DFT (r2SCAN) run on IrRhZnAl in F-43m, #216 finished: density of states within about 0.4 eV of the Fermi energy = 0.269 states/eV per atom
DFT (r2SCAN) run on Nb4Ru5Co in C2/m, #12 finished: lattice parameter a = 14.23 Å, b-axis lattice constant = 4.207 Å, unit-cell parameter c = 5.359 Å, ρ = 10.33 g/cm³, average nearest-neighbor distance = 2.604 Å, angle β between the conventional lattice vectors a and c = 110.3 degrees
DFT (r2SCAN) run on ScNi2Al in Fm-3m, #225 finished: density of states within about 0.4 eV of the Fermi energy = 0.613 states/eV per atom
SOGGA run on In4GaP3Sb2 in I-4m2, #119, neutral antisite Sb on the P sublattice (next to 4 In), 30-atom supercell, elemental reference states (remark: doubtful: it includes the strain energy of another functional's geometry) finished: E_form = 0.1 eV
DFT (PBEsol) run on TiTa2Ru4Al in P4/mmm finished: density of states within about 0.2 eV of the Fermi energy = 0.526 states/eV per atom, Voigt–Reuss–Hill shear modulus = 108.4 GPa, aggregate Young's modulus Y (VRH) = 283.7 GPa, C11 = 373.6 GPa, C12 = 180.9 GPa, C13 = 174.7 GPa
hybrid DFT (HSE06) run on Heusler NbCo2Ga (110), 4.2 Å thin film finished: computed bandgap energy = 0.0 eV
DFT-LDA run on shcherbinaite (vanadia), (100) surface, 8.8 Å thin film (remark: doubtful: it includes the strain energy of another functional's geometry) finished: E_surf = 0.9 J m⁻²
DFT-LDA run on MgYAl (10-10) in P-62m, #189, 12.6 Å thin film finished: density of states within about 0.2 eV of the Fermi energy = 0.743 states/eV per atom
DFT (PBEsol) run on Pt2NiCu3 (001) in I41/amd, #141, 16.5 Å thin film finished: density of states within about 0.2 eV of the Fermi energy = 1.055 states/eV per atom
DFT (PBEsol) run on Cu2Sb-type manganese aluminum germanide (100) in P4/nmm, #129, 3.8 Å thin film finished: density of states within about 0.2 eV of the Fermi energy = 0.832 states/eV per atom, max. atomic spin moment ms = 2.854 μB
DFT (r2SCAN) run on Rh4Zn3Sb (100) in I4/mmm, #139, 4.3 Å thin film finished: computed bandgap energy = 0.0 eV
hybrid DFT (HSE06) run on SrIr4Ga2Ge4 in I-42m, #121 (remark: doubtful: it includes the strain energy of another functional's geometry) finished: heat of formation = -0.6 eV/atom
hybrid DFT (HSE06) run on ZnInSn in F-43m, #216, Ga substituting for Zn, 1 of 8 replaced finished: substitution energy E_sub = 0.1 eV
DFT (r2SCAN) run on CoPtNi2 (100) in I-4m2, #119, 9.0 Å thin film finished: E_surf = 2.3 J m⁻²
SevenNet-l3i5 (machine-learned potential) run on CoNi7Si2Ge2 in Pm, #6, Al substituting for Ni (next to 1 Co, 1 Ge, 7 Ni and 4 Si), 1 of 14 replaced finished: substitution energy E_sub = 0.5 eV
rev-vdW-DF2 run on TiV3C2P2 in P3m1, #156, Se substituting for P (next to 3 Ti and 3 V), 1 of 8 replaced (remark: doubtful: it includes the strain energy of another functional's geometry) finished: substitution energy E_sub = 0.5 eV